Task: estimate the r²SCAN result for Ac3Ta2N5S2 (I4/mmm).
Answer: zz component of the Ta electric-field-gradient tensor in its principal axis system 34.3 ×10²¹ V/m², η of the EFG at Ta 0.00, unsigned quadrupole coupling constant (QCC) of Ta 2631 MHz, highest NQR transition frequency for Ta 564 MHz, zz component of the S electric-field-gradient tensor in its principal axis system 3.07 ×10²¹ V/m² and η of the EFG at S 0.00

Task: estimate the r²SCAN result for CoV3 (Pm-3n).
Answer: zz component of the V electric-field-gradient tensor in its principal axis system 3.49 ×10²¹ V/m², η of the EFG at V 0.00, unsigned quadrupole coupling constant (QCC) of V 4.39 MHz, highest NQR transition frequency for V 0.941 MHz and zz component of the Co electric-field-gradient tensor in its principal axis system 0.00 ×10²¹ V/m²

Task: estimate the r2SCAN+U result for Cs3O8P2Pu (C2/m).
Answer: zz component of the P electric-field-gradient tensor in its principal axis system -2.05 ×10²¹ V/m² and η of the EFG at P 0.12

Task: estimate the r²SCAN result for Sr2Pd6InSi (C2/m).
Answer: zz component of the Sr electric-field-gradient tensor in its principal axis system 1.57 ×10²¹ V/m², η of the EFG at Sr 0.14, unsigned quadrupole coupling constant (QCC) of Sr 11.6 MHz, highest NQR transition frequency for Sr 1.93 MHz, zz component of the In electric-field-gradient tensor in its principal axis system -25.8 ×10²¹ V/m² and η of the EFG at In 0.16

Task: estimate the r²SCAN result for AuMg3N (Pm-3m).
Answer: zz component of the Mg electric-field-gradient tensor in its principal axis system -3.86 ×10²¹ V/m², η of the EFG at Mg 0.00, unsigned quadrupole coupling constant (QCC) of Mg 18.6 MHz, highest NQR transition frequency for Mg 5.58 MHz, zz component of the Au electric-field-gradient tensor in its principal axis system 0.00 ×10²¹ V/m² and zz component of the N electric-field-gradient tensor in its principal axis system 0.00 ×10²¹ V/m²

Task: estimate the r2SCAN+rVV10 result for AgAl2AuTe4 (I-42m).
Answer: zz component of the Ag electric-field-gradient tensor in its principal axis system -3.64 ×10²¹ V/m², η of the EFG at Ag 0.00, zz component of the Al electric-field-gradient tensor in its principal axis system 0.53 ×10²¹ V/m², η of the EFG at Al 0.00, unsigned quadrupole coupling constant (QCC) of Al 1.89 MHz and highest NQR transition frequency for Al 0.566 MHz

Task: estimate the r²SCAN result for V3Ni2Ir3 (Immm).
Answer: zz component of the Ni electric-field-gradient tensor in its principal axis system -1.29 ×10²¹ V/m², η of the EFG at Ni 0.73, unsigned quadrupole coupling constant (QCC) of Ni 5.05 MHz and highest NQR transition frequency for Ni 2.74 MHz

Q: What does r²SCAN give for CrFP2 (Cmcm)?
A: The zz component of the F electric-field-gradient tensor in its principal axis system is 10.2 ×10²¹ V/m² and the η of the EFG at F is 0.71.

Task: estimate the r²SCAN result for Ag3Ba2Mg6 (P-62m).
Answer: zz component of the Ba electric-field-gradient tensor in its principal axis system 1.50 ×10²¹ V/m², η of the EFG at Ba 0.00, unsigned quadrupole coupling constant (QCC) of Ba 8.55 MHz, highest NQR transition frequency for Ba 4.28 MHz, zz component of the Ag electric-field-gradient tensor in its principal axis system 5.06 ×10²¹ V/m² and η of the EFG at Ag 0.90

Task: estimate the r²SCAN result for AlNNa3O9P3 (P2_13).
Answer: zz component of the N electric-field-gradient tensor in its principal axis system -7.23 ×10²¹ V/m², η of the EFG at N 0.00, unsigned quadrupole coupling constant (QCC) of N 3.57 MHz and highest NQR transition frequency for N 2.68 MHz

Q: What does r2SCAN+U give for AsLiO5V (Pnma)?
A: The zz component of the Li electric-field-gradient tensor in its principal axis system is -0.135 ×10²¹ V/m², the η of the EFG at Li is 0.71, the unsigned quadrupole coupling constant (QCC) of Li is 0.131 MHz, the highest NQR transition frequency for Li is 0.070 MHz, the zz component of the V electric-field-gradient tensor in its principal axis system is 7.38 ×10²¹ V/m² and the η of the EFG at V is 0.26.

Task: estimate the r²SCAN result for CuMgS4Zn2 (I-42m).
Answer: zz component of the Cu electric-field-gradient tensor in its principal axis system 1.24 ×10²¹ V/m², η of the EFG at Cu 0.00, unsigned quadrupole coupling constant (QCC) of Cu 6.58 MHz, highest NQR transition frequency for Cu 3.29 MHz, zz component of the Mg electric-field-gradient tensor in its principal axis system -0.18 ×10²¹ V/m² and η of the EFG at Mg 0.00

Q: What does r²SCAN give for Cr3Na3Se8U (R-3m)?
A: The zz component of the Na electric-field-gradient tensor in its principal axis system is -0.27 ×10²¹ V/m², the η of the EFG at Na is 0.86, the unsigned quadrupole coupling constant (QCC) of Na is 0.673 MHz, the highest NQR transition frequency for Na is 0.375 MHz, the zz component of the Cr electric-field-gradient tensor in its principal axis system is -1.39 ×10²¹ V/m² and the η of the EFG at Cr is 0.50.

Task: estimate the r²SCAN result for CoP2Ti6 (P-62m).
Answer: zz component of the Co electric-field-gradient tensor in its principal axis system 9.76 ×10²¹ V/m², η of the EFG at Co 0.00, unsigned quadrupole coupling constant (QCC) of Co 99.1 MHz, highest NQR transition frequency for Co 21.2 MHz, zz component of the P electric-field-gradient tensor in its principal axis system 0.42 ×10²¹ V/m² and η of the EFG at P 0.15

Q: What does r²SCAN give for Au3Sb (Cmcm)?
A: The zz component of the Sb electric-field-gradient tensor in its principal axis system is 8.81 ×10²¹ V/m², the η of the EFG at Sb is 0.06, the unsigned quadrupole coupling constant (QCC) of Sb is 116 MHz and the highest NQR transition frequency for Sb is 34.7 MHz.

Q: What does r²SCAN give for CuFe2Ti3 (P4/mmm)?
A: The zz component of the Fe electric-field-gradient tensor in its principal axis system is 0.06 ×10²¹ V/m², the η of the EFG at Fe is 0.00, the zz component of the Cu electric-field-gradient tensor in its principal axis system is -1.60 ×10²¹ V/m², the η of the EFG at Cu is 0.00, the unsigned quadrupole coupling constant (QCC) of Cu is 8.52 MHz and the highest NQR transition frequency for Cu is 4.26 MHz.